| Formula | Theory | ΔrS(298 K, 1 bar) [J/(mol K)] | Change in zero-point energy on reaction [kJ/mol] |
|---|---|---|---|
| the gas-phase protolysis SnCl2 + CH3OH → Sn(CH3O)Cl + HCl | ωB97X-D3(BJ) | -14.6 | -10.3 |